Calculations on aqueous [GeF(OH)4]⁻ (trigonal bipyramidal, singlet) with ωB97M-V/SMD//B3LYP-D4 with no outer waters yield a Ge–F Wiberg BO of 0.47, a smallest Wiberg bond order among the Ge–OH bonds of 0.59 and a max Wiberg BO for Ge–hydroxo bonds of 0.70.